Computed values

O1-nickel dioxide, uniaxial strain ε = +1.5% along [0001] by HSE06+D3 (remark: doubtful: two programs disagree under rVV10) => c-axis lattice parameter 4.658 Å
magnesium zinc aluminum selenide (MgZnAl$_{4}$Se$_{8}$) in #160 by r2SCAN50 => calculated direct band gap 4.260 eV
intermetallic Hf$_{3}$Co$_{4}$Al in #166, lattice parameters set to Hf$_{3}$Ru$_{4}$Al values by DFT-PBEsol => K$_{0}$ 117 GPa
KNbO3 in Amm2, at 7.5 GPa by DFT-HSE06 => longest center-to-vertex distance in the Nb coordination polyhedron 2.088 Å, volume change -5.158 %
CaReF6 in R-3, -0.8% uniaxial strain along [0001] by DFT-PBEsol (remark: doubtful: the cell may not be fully relaxed) => strain energy per atom -0.337 meV atom⁻¹, σ (uniaxial, tension positive) -0.124 GPa
Hf3ZrO8 in Cc by HSE06+BSE => index of refraction at 589 nm (excitons included) 2.355
Zn$_{4}$CsP$_{2}$As in #123 by DFT (LDA) => K$_{0}$ 50 GPa
delta′-dititanium nitride in #141, uniaxial strain ε = -1.2% along [001] by DFT-r2SCAN => cell parameter a 4.144 Å, c-axis lattice parameter 8.758 Å, ρ$_{calc}$ 4.847 g/cm³, ⟨d$_{NN}$⟩ 2.040 Å, shortest N–neighbor distance in the first coordination shell 2.040 Å, longest center-to-vertex distance in the N coordination polyhedron 2.077 Å [measured: unstrained Ti2N (P42/mnm): density 4.91 g/cm³ (X-ray density); unstrained Ti2N (δ', I41/amd): a = 4.144, c = 8.787 Å]
chalcopyrite cadmium silicon arsenide in #122, under an applied pressure of 2 GPa by DFT-HSE06 => mean atomic volume 23.3 Å³/atom
HgAgLiSiS$_{4}$ in #7 by SevenNet-l3i5 (machine-learned potential) (remark: without LO-TO splitting) => highest phonon wavenumber at q = 0 (without LO–TO splitting) 492 1/cm
GaZnNO in #29 by PET-OMat-S (machine-learned potential) => mean atomic volume 12.1 Å³/atom
CdTiN2 in I-42d by DFT-r2SCAN => harmonic average of the effective mass of holes over crystal directions 0.980 mₑ, isotropic shear modulus μ (Hill approximation) 49.43 GPa, Young's modulus (Voigt–Reuss–Hill average) 133.7 GPa, elastic constant C$_{11}$ 204.5 GPa, elastic constant C$_{12}$ 123.2 GPa
CsGeSbI6 in P-31c by evGW0@r2SCAN => calculated band gap 3.83 eV
lead nickel fluoride (Pb$_{2}$NiF$_{6}$) in #164 by rMGGAC => highest spin moment of any atom 1.782 μB
Nb$_{3}$HfC$_{2}$P$_{2}$ in #156, lattice parameters set to TiNb$_{3}$C$_{2}$P$_{2}$ values by DFT-HSE06 => calculated band gap 0.00 eV
AlAgGeSe$_{4}$ in #82 by HSEsol => calculated direct band gap 2.490 eV
C4N5S3 in P-1 by r2SCAN+D4 => density of states within about 0.4 eV of the Fermi energy 0.182 states/eV per atom
cubic perovskite NiTlF$_{3}$, +2% equibiaxial strain in (110) by Hartree-Fock => net magnetization 0.00 μ_B/atom [measured: unstrained NiTlF3 (6H, P63/mmc): saturation moment per atom 0.084 μB (77 K)]
Na2ZnSnCl6 in R3 by DFT-PBEsol => calculated direct band gap 2.987 eV
B20 chromium monogermanide in #198 by rSCAN => net magnetization 0.98 μ_B/atom
rubidium copper fluoride (RbCuF$_{6}$) in #166, lattice parameters set to RbAgF$_{6}$ values by ωB97X => calculated band gap 7.65 eV
PbTi$_{4}$SiN$_{2}$ in #10 by HISS => K$_{0}$ 178 GPa
In7P6Sb in R3m by mBEEF (remark: doubtful: it includes the strain energy of another functional's geometry) => E$_{form}$ -0.26 eV atom⁻¹
titanium niobium antimonide (TiNbSb) in #129 by HSEsol+SOC => density of states within about 0.2 eV of the Fermi energy 0.340 states/eV per atom, E − E(I4mm) 20.26 meV atom⁻¹